Relaxed structures from a DFT study of Y on Mo's site beside a vacancy of Se in free-standing monolayer 2H-MoSe2

They can include metastable forms and reference structures, such as a clean host or a free molecule. Learned potentials proposed many of the starting structures, and made any amorphous part.

A slab (Mo35Se71Y, charge -2, net moment 3 μB), relaxed in HSE06:
107
Lattice="19.6876 0 0 -9.8438 17.05 0 0 0 19" pbc="T T F"
Se 0.008 2.073 7.719
Se -1.672 4.904 7.682
Se 1.682 4.866 7.713
Se 16.342 1.827 7.772
Se 3.362 1.853 7.785
Se 14.749 4.742 7.84
Se -3.302 7.635 7.837
Se 0.006 7.646 7.821
Se 3.302 7.631 7.838
Se -8.11 16.028 7.841
Se 6.591 1.889 7.868
Se 9.843 1.894 7.883
Se 13.099 1.886 7.857
Se 4.939 4.744 7.855
Se 8.211 4.739 7.882
Se 11.476 4.739 7.879
Se 6.572 7.589 7.885
Se 9.843 7.585 7.898
Se 13.115 7.591 7.881
Se -4.92 10.431 7.885
Se -1.641 10.446 7.863
Se 1.642 10.446 7.864
Se 4.92 10.426 7.886
Se 8.206 10.426 7.912
Se 11.481 10.428 7.913
Se -6.546 13.24 7.909
Se 3.264 13.248 7.883
Se 6.542 13.231 7.905
Se -3.268 13.255 7.884
Se -0.001 13.262 7.878
Se 9.848 13.272 7.942
Se 8.1 16.032 7.877
Se -4.868 16.073 7.872
Se -1.624 16.092 7.874
Se 1.618 16.091 7.874
Se 4.846 16.055 7.863
Mo -1.726 3.013 9.253
Mo 1.746 2.963 9.301
Mo 0.002 5.716 9.411
Mo 4.925 2.83 9.488
Mo 8.208 2.844 9.53
Mo 11.488 2.841 9.525
Mo 14.772 2.828 9.47
Mo -3.275 5.724 9.451
Mo 3.274 5.735 9.462
Mo 6.565 5.687 9.52
Mo 9.845 5.683 9.537
Mo 13.13 5.684 9.513
Mo -4.918 8.533 9.523
Mo -1.642 8.546 9.493
Mo 1.648 8.547 9.495
Mo 4.916 8.532 9.526
Mo 8.202 8.524 9.549
Mo 11.487 8.523 9.547
Mo -3.268 11.364 9.534
Mo 0 11.37 9.524
Mo 3.269 11.363 9.535
Mo -4.888 14.192 9.544
Mo -1.629 14.204 9.534
Mo 1.63 14.201 9.534
Mo 4.881 14.187 9.543
Mo -6.48 17.037 9.509
Mo -3.244 17.042 9.523
Mo -0.001 17.045 9.531
Mo 3.245 17.044 9.518
Mo 6.468 16.989 9.501
Y 0.054 0.115 9.638
Mo -6.539 11.349 9.554
Mo 6.538 11.346 9.555
Mo 9.842 11.364 9.57
Mo -8.16 14.158 9.577
Mo 8.158 14.156 9.575
Se 16.533 1.902 11.046
Se 3.188 1.912 11.091
Se -1.608 4.721 11.056
Se 1.618 4.721 11.061
Se 4.887 4.736 11.127
Se 14.806 4.726 11.118
Se -3.264 7.57 11.145
Se 0.003 7.561 11.112
Se 6.546 1.9 11.164
Se 9.848 1.897 11.177
Se 13.155 1.903 11.155
Se 8.195 4.736 11.179
Se 11.499 4.735 11.173
Se 3.265 7.576 11.155
Se 6.55 7.569 11.18
Se 9.845 7.572 11.193
Se 13.14 7.566 11.177
Se -4.898 10.405 11.192
Se -1.63 10.407 11.172
Se 1.63 10.408 11.174
Se 4.898 10.403 11.194
Se 8.193 10.411 11.207
Se 11.495 10.411 11.205
Se -6.516 13.231 11.209
Se 3.255 13.247 11.194
Se 6.515 13.225 11.212
Se -3.258 13.251 11.193
Se -0.001 13.253 11.185
Se 9.847 13.268 11.212
Se -4.873 16.105 11.177
Se -1.629 16.1 11.186
Se 1.627 16.101 11.183
Se 4.856 16.094 11.179
Se -8.022 16.036 11.318
Se 8.025 16.04 11.277

A slab (Mo35Se71Y, charge -2, net moment 1 μB), relaxed in HSE06:
107
Lattice="19.6876 0 0 -9.8438 17.05 0 0 0 19" pbc="T T F"
Se -0.001 2.07 7.677
Se -1.675 4.877 7.724
Se 3.298 1.884 7.848
Se 16.404 1.855 7.833
Se 1.686 4.832 7.75
Se 0.006 7.652 7.838
Se 6.57 1.897 7.911
Se 9.844 1.9 7.924
Se 13.122 1.894 7.896
Se 4.934 4.741 7.894
Se 8.208 4.738 7.925
Se 11.485 4.737 7.922
Se 14.76 4.736 7.882
Se -3.298 7.621 7.873
Se 3.3 7.614 7.875
Se 6.571 7.581 7.921
Se 9.846 7.577 7.935
Se 13.121 7.582 7.919
Se -4.919 10.423 7.915
Se -1.643 10.449 7.888
Se 1.642 10.447 7.888
Se 4.917 10.417 7.913
Se 8.206 10.417 7.94
Se 11.485 10.417 7.941
Se -6.544 13.235 7.932
Se 6.539 13.224 7.926
Se -3.272 13.261 7.912
Se -0.003 13.269 7.905
Se 3.264 13.251 7.909
Se -8.106 16.026 7.855
Se 8.093 16.013 7.874
Se -4.881 16.087 7.905
Se -1.63 16.102 7.909
Se 1.619 16.099 7.906
Se 4.853 16.063 7.884
Se 9.847 13.261 7.96
Mo -1.587 3.018 9.298
Mo 1.615 2.974 9.358
Mo 0.005 5.718 9.429
Mo 4.9 2.846 9.53
Mo 14.801 2.835 9.508
Mo -3.26 5.71 9.496
Mo 3.268 5.715 9.506
Mo -1.639 8.545 9.517
Mo 1.645 8.546 9.519
Mo -0.001 11.372 9.548
Mo -6.503 17.045 9.537
Mo 3.256 17.046 9.549
Mo 6.477 16.992 9.52
Mo 9.842 -0.001 9.565
Y 0.022 0.105 9.63
Mo 8.2 2.844 9.57
Mo 11.499 2.84 9.565
Mo 6.558 5.685 9.562
Mo 9.848 5.68 9.578
Mo 13.141 5.681 9.556
Mo -4.913 8.527 9.557
Mo 4.914 8.526 9.558
Mo 8.202 8.519 9.582
Mo 11.491 8.517 9.582
Mo -6.538 11.346 9.581
Mo 6.536 11.341 9.58
Mo -3.27 11.367 9.561
Mo 3.269 11.363 9.56
Mo 9.845 11.358 9.594
Mo 8.159 14.143 9.59
Mo -8.164 14.157 9.592
Mo -4.896 14.198 9.57
Mo -1.633 14.208 9.563
Mo 1.63 14.205 9.561
Mo 4.886 14.19 9.565
Mo -3.257 17.047 9.559
Se 3.131 1.93 11.104
Se 16.611 1.921 11.055
Se -1.567 4.725 11.098
Se 1.578 4.729 11.111
Se 0.003 7.564 11.134
Se 6.528 1.902 11.201
Se 9.85 1.897 11.213
Se 13.178 1.899 11.19
Se 4.882 4.736 11.178
Se 8.193 4.735 11.219
Se 11.506 4.732 11.214
Se 14.82 4.719 11.165
Se -3.253 7.567 11.178
Se 3.257 7.572 11.183
Se 6.547 7.571 11.217
Se 9.847 7.571 11.23
Se 13.147 7.566 11.215
Se -4.896 10.406 11.221
Se -1.63 10.41 11.196
Se 1.629 10.41 11.197
Se 4.896 10.403 11.221
Se 8.193 10.412 11.233
Se 11.496 10.411 11.234
Se -6.524 13.233 11.232
Se 3.259 13.25 11.217
Se 6.518 13.225 11.232
Se -3.264 13.256 11.219
Se -0.001 13.255 11.21
Se 9.846 13.266 11.229
Se -4.892 16.113 11.206
Se -1.635 16.103 11.217
Se 1.633 16.103 11.211
Se 4.873 16.099 11.205
Se -8.047 16.037 11.323
Se 8.033 16.028 11.298

A slab (Mo35Se71Y, charge +1), relaxed in HSE06:
107
Lattice="19.6876 0 0 -9.8438 17.05 0 0 0 19" pbc="T T F"
Se -1.688 4.927 7.605
Se 1.689 4.928 7.604
Se 0 2.031 7.712
Se 0 7.71 7.749
Se 3.238 1.834 7.825
Se 16.451 1.835 7.825
Se 4.936 4.716 7.837
Se 14.753 4.716 7.838
Se -3.321 7.633 7.814
Se 3.322 7.633 7.814
Se -1.654 10.476 7.828
Se 1.655 10.476 7.827
Se 6.543 1.901 7.873
Se 9.844 1.906 7.885
Se 13.145 1.901 7.873
Se 8.206 4.73 7.888
Se 11.483 4.73 7.889
Se 6.582 7.573 7.879
Se 9.845 7.565 7.903
Se 13.107 7.573 7.88
Se -4.939 10.429 7.876
Se 4.94 10.43 7.875
Se 8.217 10.408 7.932
Se 11.472 10.408 7.933
Se -3.286 13.265 7.881
Se 0 13.289 7.856
Se 3.287 13.265 7.88
Se -4.878 16.06 7.873
Se -1.635 16.115 7.877
Se 1.635 16.115 7.877
Se 4.88 16.061 7.873
Se -6.586 13.246 7.957
Se 6.587 13.246 7.956
Se 9.845 13.25 7.992
Se -8.196 16.073 8.061
Se 8.198 16.073 8.06
Mo -1.554 3.143 9.223
Mo 1.554 3.144 9.222
Mo 0 5.752 9.326
Mo -3.252 5.7 9.433
Mo 3.253 5.7 9.433
Mo -1.647 8.563 9.445
Mo 1.648 8.563 9.444
Mo 6.563 0.007 9.527
Mo 9.844 0.014 9.53
Mo 13.125 0.007 9.527
Mo 4.852 2.836 9.482
Mo 8.186 2.837 9.535
Mo 11.503 2.837 9.535
Mo 14.836 2.836 9.482
Mo 6.539 5.671 9.521
Mo 9.844 5.67 9.547
Mo 13.15 5.671 9.521
Mo 4.926 8.525 9.512
Mo 14.763 8.525 9.513
Mo -3.278 11.366 9.519
Mo 0 11.384 9.491
Mo 3.279 11.367 9.518
Mo -1.635 14.212 9.524
Mo 1.636 14.212 9.523
Mo 8.203 8.497 9.56
Mo 11.486 8.497 9.56
Mo 6.545 11.329 9.569
Mo 9.844 11.339 9.61
Mo 13.143 11.329 9.57
Mo -4.892 14.199 9.565
Mo 4.893 14.199 9.564
Mo -6.471 16.959 9.551
Mo 6.473 16.96 9.55
Mo 8.203 14.133 9.668
Mo 11.485 14.132 9.669
Y 0.001 0.247 10.025
Se 2.942 1.936 11.014
Se 16.745 1.936 11.015
Se -1.543 4.79 11.05
Se 1.544 4.79 11.049
Se 4.847 4.722 11.127
Se 14.842 4.721 11.127
Se -3.25 7.57 11.113
Se 0.001 7.592 11.053
Se 3.251 7.571 11.113
Se -1.626 10.411 11.141
Se 1.627 10.412 11.14
Se 6.492 1.912 11.163
Se 9.844 1.901 11.185
Se 13.196 1.912 11.163
Se 8.181 4.727 11.185
Se 11.508 4.727 11.185
Se 9.844 7.548 11.211
Se 6.535 7.552 11.185
Se 13.154 7.552 11.186
Se -4.886 10.388 11.192
Se 4.887 10.388 11.191
Se 8.183 10.372 11.23
Se 11.505 10.372 11.23
Se -6.496 13.187 11.243
Se -3.246 13.242 11.192
Se 3.247 13.242 11.191
Se 6.497 13.187 11.242
Se 0.001 13.257 11.168
Se -4.836 16.093 11.22
Se -1.631 16.111 11.176
Se 1.632 16.111 11.176
Se 4.838 16.093 11.219
Se 9.844 13.191 11.31
Se -7.956 15.97 11.396
Se 7.957 15.971 11.395

A slab (Mo35Se71Y, net moment 1 μB), relaxed in HSE06:
107
Lattice="19.6876 0 0 -9.8438 17.05 0 0 0 19" pbc="T T F"
Se -0.014 2.077 7.677
Se -1.687 4.89 7.694
Se 1.682 4.872 7.696
Se 3.295 1.856 7.83
Se 16.386 1.856 7.814
Se 0 7.663 7.815
Se 6.569 1.898 7.891
Se 9.844 1.903 7.904
Se 13.116 1.897 7.882
Se 4.938 4.738 7.866
Se 8.209 4.737 7.904
Se 11.479 4.738 7.903
Se 14.749 4.736 7.864
Se -3.308 7.626 7.851
Se 3.305 7.62 7.852
Se 6.575 7.58 7.901
Se 9.844 7.576 7.919
Se 13.112 7.582 7.899
Se -4.925 10.422 7.901
Se 4.922 10.419 7.9
Se 8.21 10.416 7.931
Se 11.477 10.418 7.932
Se -1.646 10.454 7.869
Se 1.644 10.453 7.869
Se -6.535 13.228 7.922
Se 6.533 13.222 7.922
Se -3.269 13.259 7.901
Se -0.001 13.273 7.889
Se 3.268 13.257 7.899
Se 8.131 16.031 7.943
Se -4.86 16.071 7.891
Se -1.624 16.105 7.894
Se 1.623 16.104 7.891
Se 4.862 16.069 7.881
Se 9.843 13.274 7.981
Se -8.125 16.046 7.951
Mo -1.627 3.039 9.277
Mo 1.615 3.03 9.303
Mo 0 5.72 9.402
Mo 6.589 0 9.546
Mo 13.101 0.001 9.539
Mo 4.892 2.845 9.507
Mo 14.794 2.836 9.497
Mo -3.267 5.714 9.475
Mo 3.27 5.708 9.477
Mo 6.554 5.681 9.541
Mo 13.134 5.683 9.54
Mo -4.922 8.525 9.541
Mo -1.646 8.549 9.496
Mo 1.645 8.547 9.496
Mo 4.919 8.522 9.54
Mo -3.272 11.365 9.547
Mo -0.001 11.374 9.531
Mo 3.271 11.364 9.546
Mo -1.631 14.211 9.549
Mo 1.631 14.21 9.548
Mo -6.467 17.008 9.545
Mo 6.467 17.009 9.533
Mo 9.844 0.005 9.55
Mo 8.197 2.844 9.553
Mo 11.494 2.843 9.55
Mo 9.844 5.679 9.561
Mo 8.201 8.516 9.57
Mo 11.487 8.516 9.57
Mo -6.546 11.343 9.575
Mo 6.543 11.338 9.574
Mo 9.843 11.354 9.595
Mo -8.122 14.143 9.614
Mo 8.121 14.141 9.611
Mo -4.892 14.193 9.567
Mo 4.89 14.192 9.564
Y -0.013 0.21 9.757
Se 3.103 1.928 11.074
Se 16.609 1.944 11.06
Se -1.576 4.744 11.077
Se 1.573 4.743 11.088
Se 14.813 4.727 11.149
Se -0.001 7.568 11.111
Se 6.523 1.909 11.184
Se 9.846 1.902 11.201
Se 13.169 1.906 11.18
Se 4.876 4.733 11.157
Se 8.19 4.734 11.203
Se 11.5 4.734 11.201
Se -3.259 7.57 11.159
Se 3.257 7.567 11.159
Se 6.545 7.563 11.203
Se 9.844 7.564 11.218
Se 13.142 7.563 11.203
Se -4.895 10.396 11.209
Se -1.629 10.409 11.181
Se 1.628 10.408 11.18
Se 4.893 10.393 11.208
Se 8.192 10.399 11.231
Se 11.495 10.4 11.232
Se -6.493 13.205 11.249
Se -3.251 13.249 11.209
Se 3.252 13.249 11.207
Se 6.49 13.202 11.243
Se 0.001 13.255 11.197
Se 9.842 13.259 11.237
Se -4.852 16.1 11.214
Se -1.626 16.107 11.204
Se 1.63 16.108 11.2
Se 4.857 16.104 11.209
Se -8.006 16.016 11.322
Se 8.002 16.007 11.323

A slab (Mo35Se71Y, charge +1), relaxed in r2SCAN+rVV10:
107
Lattice="19.822 0 0 -9.911 17.1663 0 0 0 19" pbc="T T F"
Se -1.691 4.951 7.625
Se -0.007 2.043 7.711
Se 1.701 4.889 7.67
Se 16.526 1.832 7.792
Se 3.315 1.883 7.822
Se 4.98 4.764 7.847
Se 14.856 4.752 7.836
Se -3.336 7.683 7.821
Se 0.004 7.723 7.777
Se 3.334 7.668 7.819
Se -1.666 10.535 7.836
Se 1.654 10.528 7.834
Se 4.884 16.16 7.85
Se 6.614 1.915 7.879
Se 9.917 1.919 7.885
Se 13.227 1.914 7.866
Se 8.272 4.766 7.886
Se 11.566 4.765 7.886
Se 6.628 7.627 7.873
Se 9.917 7.623 7.898
Se 13.202 7.628 7.877
Se -4.972 10.504 7.88
Se 4.961 10.487 7.869
Se 8.274 10.484 7.913
Se 11.554 10.488 7.917
Se -6.611 13.343 7.928
Se 3.29 13.345 7.874
Se 6.593 13.317 7.913
Se -3.312 13.364 7.884
Se -0.01 13.371 7.86
Se -4.932 16.201 7.896
Se -1.649 16.225 7.877
Se 1.634 16.22 7.872
Se 9.909 13.365 7.982
Se -8.267 16.205 8.019
Se 8.204 16.161 8.007
Mo -1.61 3.112 9.218
Mo 1.637 3.048 9.309
Mo -3.278 5.74 9.446
Mo 0.005 5.758 9.37
Mo 6.623 0.01 9.542
Mo 9.909 0.011 9.539
Mo 13.207 0 9.525
Mo 14.937 2.846 9.479
Mo 4.927 2.864 9.508
Mo 8.259 2.864 9.546
Mo 11.585 2.857 9.541
Mo 3.294 5.744 9.457
Mo 6.605 5.72 9.528
Mo 13.239 5.713 9.527
Mo -1.657 8.611 9.466
Mo 1.659 8.607 9.467
Mo 4.958 8.577 9.516
Mo 14.863 8.585 9.523
Mo -3.302 11.449 9.529
Mo 3.294 11.436 9.522
Mo -0.004 11.455 9.505
Mo -1.65 14.313 9.534
Mo 1.638 14.307 9.528
Mo 6.484 17.078 9.527
Mo 9.919 5.715 9.551
Mo 8.26 8.568 9.556
Mo 11.569 8.568 9.56
Mo 6.588 11.408 9.558
Mo 9.914 11.427 9.596
Mo 13.221 11.425 9.569
Mo 8.186 14.217 9.638
Mo -8.21 14.26 9.639
Mo -4.941 14.301 9.569
Mo 4.922 14.286 9.554
Mo -6.549 17.154 9.566
Y -0.048 0.269 9.932
Se 16.844 1.909 11.032
Se 3.122 1.968 11.102
Se 14.938 4.747 11.137
Se -1.579 4.787 11.058
Se 1.586 4.792 11.079
Se -3.277 7.619 11.136
Se 0.002 7.624 11.086
Se 3.28 7.622 11.141
Se 6.574 1.927 11.191
Se 9.922 1.915 11.202
Se 13.289 1.92 11.171
Se 4.914 4.775 11.153
Se 8.251 4.768 11.201
Se 11.59 4.762 11.198
Se 6.59 7.614 11.195
Se 9.914 7.611 11.216
Se 13.24 7.609 11.198
Se -4.93 10.469 11.202
Se -1.642 10.481 11.163
Se 1.636 10.477 11.161
Se 4.922 10.456 11.195
Se 8.244 10.458 11.228
Se 11.576 10.46 11.236
Se -3.279 13.343 11.205
Se -0.005 13.345 11.184
Se 3.264 13.329 11.196
Se 6.519 13.265 11.249
Se -4.897 16.223 11.221
Se -1.641 16.219 11.199
Se 1.642 16.218 11.189
Se 4.867 16.195 11.22
Se -6.546 13.298 11.256
Se 9.906 13.324 11.272
Se -8.07 16.131 11.375
Se 8.006 16.069 11.368

A slab (Mo35Se71Y, charge +1), relaxed in rev-vdW-DF2:
107
Lattice="19.8217 0 0 -9.9108 17.1661 0 0 0 19" pbc="T T F"
Se -1.688 4.949 7.611
Se -0.001 2.053 7.673
Se 1.699 4.89 7.653
Se 16.546 1.841 7.788
Se 3.303 1.888 7.807
Se 14.861 4.746 7.83
Se 4.978 4.758 7.835
Se -3.338 7.682 7.809
Se 0.004 7.73 7.758
Se 3.334 7.666 7.805
Se -1.671 10.539 7.825
Se 1.654 10.532 7.819
Se -0.013 13.375 7.85
Se 4.889 16.162 7.84
Se 6.613 1.913 7.865
Se 9.919 1.918 7.877
Se 13.233 1.911 7.859
Se 8.273 4.765 7.874
Se 11.57 4.762 7.877
Se 6.63 7.626 7.858
Se 9.919 7.621 7.887
Se 13.203 7.626 7.868
Se -4.976 10.507 7.872
Se 4.962 10.488 7.856
Se 8.277 10.484 7.904
Se 11.554 10.487 7.91
Se 3.291 13.347 7.863
Se 6.602 13.325 7.91
Se -6.624 13.35 7.931
Se -3.32 13.368 7.876
Se -4.946 16.206 7.892
Se -1.654 16.226 7.869
Se 1.635 16.221 7.863
Se 9.908 13.361 7.972
Se -8.3 16.222 8.041
Se 8.227 16.175 8.021
Mo -1.577 3.113 9.229
Mo 1.625 3.053 9.306
Mo -3.271 5.738 9.45
Mo 0.006 5.761 9.363
Mo 6.616 0.016 9.548
Mo 9.908 0.011 9.545
Mo 13.21 0 9.532
Mo 14.945 2.837 9.488
Mo 4.925 2.857 9.51
Mo 11.59 2.855 9.548
Mo 3.286 5.74 9.458
Mo 6.603 5.721 9.529
Mo 13.243 5.711 9.533
Mo -1.658 8.612 9.467
Mo 1.66 8.609 9.465
Mo 4.959 8.575 9.517
Mo 14.863 8.584 9.528
Mo 3.294 11.437 9.524
Mo -3.306 11.452 9.535
Mo -0.005 11.456 9.507
Mo -1.655 14.315 9.541
Mo 1.638 14.307 9.533
Mo 6.493 17.073 9.533
Mo 8.257 2.863 9.55
Mo 9.921 5.713 9.555
Mo 8.26 8.565 9.56
Mo 11.569 8.566 9.566
Mo 6.588 11.407 9.561
Mo 9.915 11.427 9.606
Mo 13.217 11.425 9.579
Mo -4.946 14.306 9.58
Mo 4.921 14.287 9.561
Mo -6.571 17.162 9.573
Mo 8.206 14.216 9.653
Mo -8.235 14.27 9.655
Y -0.076 0.336 9.982
Se 16.871 1.913 11.046
Se 3.1 1.992 11.116
Se -1.565 4.79 11.08
Se 1.575 4.796 11.095
Se 0.003 7.626 11.099
Se 6.571 1.929 11.213
Se 9.922 1.915 11.221
Se 13.293 1.917 11.195
Se 14.945 4.743 11.157
Se 4.912 4.772 11.167
Se 8.249 4.769 11.219
Se 11.592 4.762 11.218
Se -3.274 7.617 11.155
Se 3.279 7.621 11.155
Se 6.588 7.613 11.214
Se 9.914 7.609 11.236
Se 13.242 7.607 11.22
Se -4.93 10.469 11.224
Se -1.642 10.481 11.181
Se 1.635 10.477 11.177
Se 4.921 10.454 11.212
Se 8.241 10.455 11.248
Se -3.282 13.345 11.23
Se -0.006 13.345 11.203
Se 3.264 13.328 11.216
Se -4.909 16.232 11.242
Se -1.646 16.221 11.22
Se 1.642 16.217 11.21
Se 4.872 16.194 11.244
Se 11.576 10.455 11.26
Se -6.555 13.302 11.278
Se 6.52 13.262 11.266
Se 9.903 13.313 11.309
Se -8.089 16.147 11.389
Se 8.008 16.062 11.388

A slab (Mo35Se71Y, net moment 1 μB), relaxed in rev-vdW-DF2:
107
Lattice="19.8217 0 0 -9.9108 17.1661 0 0 0 19" pbc="T T F"
Se 0.002 2.071 7.65
Se -1.691 4.888 7.686
Se 1.694 4.895 7.681
Se 3.301 1.879 7.818
Se 16.516 1.886 7.814
Se -3.327 7.665 7.831
Se 0.001 7.709 7.793
Se 3.329 7.668 7.833
Se -1.656 10.524 7.845
Se 1.66 10.526 7.847
Se 6.605 1.912 7.877
Se 9.909 1.917 7.892
Se 13.211 1.912 7.874
Se 4.967 4.764 7.853
Se 8.26 4.767 7.892
Se 11.557 4.767 7.89
Se 14.852 4.763 7.852
Se 6.618 7.63 7.883
Se 9.909 7.625 7.901
Se 13.202 7.629 7.879
Se -4.958 10.491 7.877
Se 4.961 10.495 7.882
Se 8.266 10.488 7.912
Se 11.553 10.488 7.911
Se -6.589 13.324 7.904
Se 6.593 13.327 7.91
Se -3.295 13.352 7.88
Se 0.003 13.367 7.868
Se 3.3 13.355 7.882
Se -8.202 16.166 7.946
Se -4.902 16.186 7.868
Se -1.638 16.219 7.877
Se 1.641 16.219 7.878
Se 4.912 16.192 7.878
Se 9.913 13.366 7.958
Se 8.22 16.173 7.959
Mo -1.609 3.036 9.315
Mo 1.595 3.048 9.31
Mo 0.001 5.748 9.402
Mo 4.914 2.858 9.516
Mo 14.9 2.856 9.516
Mo -3.284 5.741 9.483
Mo 3.283 5.743 9.484
Mo 6.594 5.72 9.549
Mo 13.225 5.722 9.546
Mo -4.954 8.579 9.54
Mo -1.656 8.604 9.494
Mo 1.657 8.605 9.496
Mo 4.953 8.582 9.544
Mo -3.295 11.442 9.544
Mo 3.297 11.445 9.547
Mo 0.001 11.452 9.528
Mo -1.642 14.309 9.55
Mo -6.521 17.127 9.544
Mo 6.54 17.142 9.55
Mo 6.625 0.001 9.55
Mo 9.911 0.006 9.558
Mo 13.196 0.006 9.551
Mo 8.247 2.86 9.562
Mo 11.572 2.861 9.562
Mo 9.909 5.717 9.569
Mo 8.255 8.575 9.574
Mo 11.566 8.573 9.572
Mo -6.591 11.42 9.572
Mo 6.595 11.422 9.577
Mo 9.909 11.434 9.599
Mo -8.193 14.242 9.62
Mo -4.931 14.294 9.568
Mo 1.647 14.309 9.551
Mo 4.933 14.296 9.572
Mo 8.198 14.255 9.621
Y 0.023 0.259 9.798
Se 3.082 1.944 11.097
Se 16.723 1.958 11.107
Se -1.577 4.771 11.114
Se 1.578 4.773 11.117
Se 0 7.618 11.13
Se 6.557 1.918 11.215
Se 9.91 1.913 11.232
Se 13.258 1.92 11.217
Se 4.903 4.761 11.186
Se 8.241 4.766 11.232
Se 11.578 4.767 11.231
Se 14.914 4.763 11.184
Se -3.278 7.619 11.181
Se 3.277 7.621 11.184
Se 6.587 7.617 11.231
Se 9.911 7.618 11.244
Se 13.234 7.617 11.229
Se -4.927 10.466 11.228
Se -1.639 10.479 11.199
Se 1.64 10.48 11.201
Se 4.929 10.47 11.232
Se -3.277 13.339 11.229
Se 0.001 13.345 11.218
Se 3.279 13.342 11.234
Se -4.896 16.212 11.241
Se -1.642 16.215 11.228
Se 1.643 16.216 11.229
Se 4.903 16.22 11.237
Se 8.248 10.471 11.257
Se 11.574 10.471 11.253
Se -6.541 13.293 11.267
Se 6.548 13.301 11.27
Se 9.914 13.345 11.272
Se -8.064 16.116 11.35
Se 8.083 16.135 11.348

A slab (Mo35Se71Y, charge -1), relaxed in rev-vdW-DF2:
107
Lattice="19.8217 0 0 -9.9108 17.1661 0 0 0 19" pbc="T T F"
Se 0 2.099 7.65
Se -1.691 4.899 7.721
Se 1.691 4.899 7.72
Se 0 7.715 7.829
Se 3.292 1.882 7.851
Se 6.606 1.91 7.907
Se 9.911 1.915 7.926
Se 13.216 1.91 7.906
Se 16.53 1.882 7.851
Se 4.963 4.764 7.888
Se 8.261 4.766 7.927
Se 11.561 4.766 7.927
Se 14.859 4.764 7.888
Se 6.616 7.629 7.92
Se 9.911 7.624 7.936
Se 13.206 7.629 7.92
Se -3.326 7.668 7.871
Se 3.326 7.669 7.871
Se -4.956 10.492 7.913
Se -1.657 10.524 7.883
Se 1.657 10.524 7.883
Se 4.956 10.492 7.913
Se 8.263 10.485 7.945
Se 11.558 10.485 7.945
Se -6.595 13.323 7.942
Se -3.295 13.35 7.912
Se 3.295 13.35 7.912
Se 6.595 13.323 7.941
Se 0 13.365 7.903
Se -8.19 16.154 7.933
Se -4.902 16.185 7.899
Se -1.638 16.215 7.911
Se 1.638 16.215 7.911
Se 4.901 16.185 7.898
Se 8.191 16.154 7.933
Se 9.911 13.347 7.964
Mo -1.583 3.047 9.345
Mo 1.583 3.047 9.345
Mo 0 5.761 9.438
Mo 4.916 2.855 9.546
Mo 14.906 2.855 9.546
Mo -3.282 5.745 9.521
Mo 3.282 5.745 9.521
Mo -1.655 8.606 9.534
Mo 1.655 8.606 9.534
Mo 6.626 0.001 9.581
Mo 9.911 0.002 9.591
Mo 13.195 0.001 9.58
Mo 8.247 2.858 9.595
Mo 11.575 2.858 9.594
Mo 6.593 5.718 9.583
Mo 9.911 5.716 9.604
Mo 13.229 5.718 9.583
Mo -4.949 8.583 9.579
Mo 4.949 8.583 9.579
Mo 8.256 8.572 9.607
Mo 11.566 8.572 9.608
Mo -6.586 11.418 9.607
Mo -3.295 11.443 9.581
Mo 3.295 11.443 9.581
Mo 6.586 11.418 9.606
Mo 9.911 11.434 9.624
Mo 0 11.452 9.566
Mo -4.927 14.295 9.597
Mo -1.645 14.306 9.584
Mo 1.645 14.306 9.584
Mo 4.926 14.295 9.597
Mo 8.231 14.252 9.633
Mo 11.59 14.251 9.633
Mo -6.541 17.119 9.563
Mo 6.541 17.118 9.562
Y 0 0.222 9.726
Se 3.084 1.945 11.116
Se 16.738 1.944 11.116
Se 6.556 1.916 11.247
Se 13.266 1.916 11.247
Se -1.571 4.771 11.153
Se 1.571 4.771 11.153
Se 4.902 4.757 11.219
Se 14.92 4.757 11.219
Se -3.276 7.62 11.221
Se 0 7.621 11.17
Se 3.276 7.62 11.221
Se -1.64 10.482 11.237
Se 1.64 10.482 11.237
Se 9.911 1.91 11.264
Se 8.241 4.764 11.265
Se 11.581 4.764 11.265
Se 6.587 7.616 11.263
Se 9.911 7.617 11.279
Se 13.235 7.616 11.263
Se -4.929 10.472 11.267
Se 4.929 10.472 11.267
Se 8.248 10.474 11.284
Se 11.574 10.475 11.284
Se -6.564 13.311 11.282
Se -3.282 13.342 11.265
Se 0 13.346 11.254
Se 3.282 13.342 11.265
Se 6.563 13.311 11.282
Se 9.911 13.341 11.3
Se -4.908 16.215 11.261
Se -1.645 16.214 11.26
Se 1.645 16.214 11.26
Se 4.908 16.215 11.261
Se -8.098 16.144 11.35
Se 8.097 16.144 11.35
